Simulation summary

crystal; space group; method; remark; ΔH_f [eV/atom]
C8 Nb1 Ta3 Ti4; C2/m, No. 12; r²SCAN; -; -0.94
Co2 Fe4 Mn1; R3m, No. 160; r²SCAN; -; 0.09
Au1 Bi2 Pd3 Sb6; R3̄, No. 148; OFR2; doubtful: it includes the strain energy of another functional's geometry; -0.25
Ga1 In3 Se2 Te2; Pm, No. 6; r²SCAN+D4+SOC; -; -0.53
ordered Mg₀.₅Hg₀.₅I; R3̄m, No. 166; SevenNet-l3i5 (machine-learned potential); doubtful: it relaxed to a cell whose proportions differ from the given one's by over 8%; -0.84
K4CdBi2; R-3m; PET-MAD-S 1.6 (machine-learned potential); -; -0.51
In2 Se3 Zr1; P2₁/m, No. 11; r²SCAN+rVV10; -; -0.96
As1 Ga6 P4 Sb1; P1, No. 1; SOGGA; doubtful: it includes the strain energy of another functional's geometry; -0.16